formula  symmetry  case  theory  remark  highest optical phonon frequency at Γ [cm-1]
CaZr$_{2}$TeO$_{8}$  Cmmm  +3% isotropic strain within the (001) plane  HSEsol  without LO-TO splitting  770
γ′-Ni$_{4}$N  -  ε$_{biax}$ = +2.4% in the (001) plane, all other strains zero  DFT (PBEsol)  without LO-TO splitting  584
Nb4S3Se5  P3m1  -  GFN1-xTB (tight binding)  without LO-TO splitting  326
Pb3GeSe4  P4/mmm  on the lattice of Pb3SnSe4  r2SCAN meta-GGA  without LO-TO splitting  155
In$_{4}$N$_{2}$PSb  P3m1  -2% isotropic strain within the (0001) plane  DFT (PBEsol)  without LO-TO splitting  490
Na2In2S3Se  C2  -  DFT (PBEsol)  without LO-TO splitting  325
Sc$_{2}$ZnO$_{4}$  R3m  under 4 GPa pressure  DFT (PBEsol)  without LO-TO splitting  681
CaCuF$_{6}$  R$\bar{3}$  -  r2SCAN meta-GGA  without LO-TO splitting  571
CuSn  P21/m  -  DFT-LDA  without LO-TO splitting  221
MgZn4SeTe4  Imm2  -  PET-OMat-S (machine-learned potential)  without LO-TO splitting  292
InTe  Fm$\bar{3}$m  -  HISS  without LO-TO splitting  75
RhPt$_{2}$Sn  P4/mmm  -  DFT (PBEsol)  without LO-TO splitting  203
Ag₂ScGaSe₂Te₂  C2  -  DFT (PBEsol)  without LO-TO splitting  281
TiIrCoGe  I-4m2  -1% uniaxial strain along [001]  r2SCAN meta-GGA  without LO-TO splitting  295
Hg5STe4  R3m  -  Stillinger-Weber (force field)  without LO-TO splitting  312
ordered CaS$_{0.5}$Se$_{0.5}$  R3m  -  r2SCAN meta-GGA  without LO-TO splitting  280
Hg$_{3}$BeSe$_{2}$Te$_{2}$  Pmm2  -  DFT (PBEsol)  without LO-TO splitting  449
Zr2MnCo6Sn3  Immm  -  DFT (PBEsol)  without LO-TO splitting  247
arsenopyrite-type IrN$_{2}$  -  under uniaxial strain of +1.5% in the [100] direction, other dimensions fixed  r2SCAN meta-GGA  without LO-TO splitting  855
ordered Sn$_{0.4}$Si$_{0.2}$Ge$_{0.4}$  R3m  under 2 GPa pressure  DFT (PBEsol)  without LO-TO splitting  367
LaAuCuGa  R3m  -  MACE-MPA-0 (machine-learned potential)  without LO-TO splitting  172
Mg$_{2}$LaAg  F$\bar{4}$3m  -  HSE06 hybrid DFT  without LO-TO splitting  217
Ba$_{2}$In$_{3}$Sn  Cm  -  DFT (PBEsol)  without LO-TO splitting  143
IrPt2Al3  Cmmm  -  PET-OMat-S (machine-learned potential)  without LO-TO splitting  306